- KHTe in P1: DFT-PBEsol unit-cell parameter a 5.547 Å, cell length b 5.560 Å
- LuPd2Si in Pnma, (100) surface, 7.1 Å film: DFT-PBEsol density of states within about 0.2 eV of the Fermi energy 0.749 states/eV per atom
- Zn2Ag6Au in C2/m: DFT-r2SCAN (remark: doubtful) density of states within about 0.2 eV of the Fermi energy 0.230 states/eV per atom
- D022 Al3Nb: DFT-HSE06 density of states within about 0.4 eV of the Fermi energy 0.127 states/eV per atom
- (010) Ga5Rh6Sc surface in Cmmm, 12.8 Å thick: HISS calculated bandgap energy 0.00 eV
- Ga6RuSr2 in P-3: DFT-r2SCAN density of states within about 0.4 eV of the Fermi energy 0.407 states/eV per atom
- ordered NbW1.5Mo0.5C3 in Pmm2, neutral V(Mo) center, 48-atom supercell, elemental reference states: DFT-r2SCAN ΔE_f 5.16 eV
- AlCu2Ca in R-3m: DFT-PBEsol E_form -0.24 eV atom⁻¹